First-principles data

With TASK on r²SCAN geometries, we obtain for InAs (F-43m) with Si on 3.12% of the As sites (5.6×10²⁰ cm⁻³) (periodic array of neutral dopants, at the undoped r2SCAN+rVV10 lattice, no spin-orbit coupling) (remark: not checked against measurements) an Ω_cell × rms hole–dopant matrix element M_kk′ for k and k′ 0.52 Å⁻¹ apart at 0.24 eV from the band edge of 75 eV Å³. Calculations on F-43m InAs containing 5.6×10²⁰ cm⁻³ of C_As defects (3.12% of As sites) (periodic array of neutral dopants, at the undoped r2SCAN+rVV10 lattice, no spin-orbit coupling) with HSE06 on r²SCAN geometries (remark: not checked against measurements) yield an Ω_cell × rms hole–dopant matrix element M_kk′ for k and k′ 0.52 Å⁻¹ apart at 0.24 eV from the band edge of 47 eV Å³. With HSE06 on r²SCAN geometries, we obtain for F-43m InP containing 6.1×10²⁰ cm⁻³ of Cd_In defects (3.12% of In sites) (periodic array of neutral dopants, at the undoped r2SCAN+rVV10 lattice, no spin-orbit coupling) (remark: not checked against measurements) an Ω_cell × rms hole–dopant matrix element M_kk′ for k and k′ 0.53 Å⁻¹ apart at 0.23 eV from the band edge of 54 eV Å³.